Simulation summary

[HSE06+BSE] indium disilicate in Fd-3m, No. 227: refractive index at 589 nm with excitons = 1.948